Computed values

Q: What does hybrid DFT (HSE06) give for Ge4Te5 in P-3m1?
A: The calculated band gap E_g is 0.0 eV.

Task: estimate the r2SCAN+rVV10 result for 1T-NbTe2.
Answer: E_exfol 24.3 meV/Å^2 and exfoliation energy without dispersion correction 5.9 meV/Å^2